DFT results

At the HSE06 level, the (100) surface of La2Cr2CSi2 in I4/mmm (4.0 Å film) shows a largest spin moment on one atom of 3.247 μB.

At the PET-OMAD-S (machine-learned potential) level, ordered In0.6Al0.4As0.8Sb0.2 in Imm2 shows a volume of 27.2 Å³/atom.

According to r2SCAN+D3(BJ), a two-dimensional crystal of Se2 Te1 in R-3m (number of layers: 2) has a calculated band gap of 0.52 eV.

At the HSEsol level, the (110) surface of Y2ZrAs3 in I4/mmm (8.4 Å film) shows a density of states within about 0.2 eV of the Fermi level of 0.235 states/eV per atom.

At the HSE12s level, the (10-11) facet of Cl3 Mn1 Na1 in R-3 (thickness t = 5.4 Å) shows a calculated band gap of 5.19 eV.

According to N12, a thin (010)-oriented layer of As2 Co2 Ni3 (≈11-Å-thick layer with the outermost Co substituted by Fe, indices in the ordered crystal's lattice basis) has a density of states within about 0.2 eV of the Fermi level of 0.853 states/eV per atom, a spin polarisation near the Fermi level of -12.11 % and a largest spin moment on one atom of 2.225 μB.

At the AM05 level, Be substituting for Fe in MnFe2Si in Fm-3m (25% Be) (remark: doubtful: the average over energy may be far from the value at the Fermi level itself, and can even change the other way) shows a spin polarisation near the Fermi level of 71.10 %.

At the PBEsol level, ordered Zr2Se0.5S0.5 in C2/m shows a formation energy of -1.04 eV/atom.

At the MS0 level, the N_i× defect in Mo1 Pd1 Ti2 in Fm-3m (32-atom simulation cell) shows a density of states within about 0.4 eV of the Fermi level of 0.549 states/eV per atom.

According to PBEsol, Be1 Mg1 Se2 in I-42d has a hole mass (harmonic mean over directions) of 0.471 m_e, a shear modulus (Hill average) of 26.92 GPa, a Young's modulus (Hill average) of 70.50 GPa, an elastic constant C11 of 93.83 GPa and an elastic constant C12 of 48.43 GPa.

According to MS-B86bl, a neutral Co-on-Ge antisite in Zr3Co4Ge2Si2 in Immm (33-atom cell) has a density of states within about 0.4 eV of the Fermi level of 0.711 states/eV per atom.

According to r2SCAN+D3(BJ), Hf substituting for Ti in 1T-TiSe2 in P-3m1 (25% Hf) has a density of states within about 0.4 eV of the Fermi level of 0.242 states/eV per atom.

At the r²SCAN level, the (010) facet of Ag2 Hg1 Se1 Si1 Te3 in Cm (thickness t = 8.8 Å) shows a surface energy of 0.28 J/m2.

According to r2SCAN-L, the V_O× defect (next to 1 As) in As1 Mn1 O8 Y2 in I-4m2 (36-atom simulation cell) has a net spin moment of the cell of 6 μB and a largest spin moment on one atom of 1.554 μB.

According to PBEsol+DMFT, Cl substituting for Br in CsScMnBr6 in P312 (5.56% Cl) has a largest lasting moment of a d shell in the paramagnet of 4.875 μB and a largest instantaneous moment of a d shell of 4.887 μB.

According to r2SCAN+D3(BJ), the H_i× defect in O3 Sr1 Tc1 in Imma (30-atom simulation cell) has a density of states within about 0.4 eV of the Fermi level of 0.570 states/eV per atom.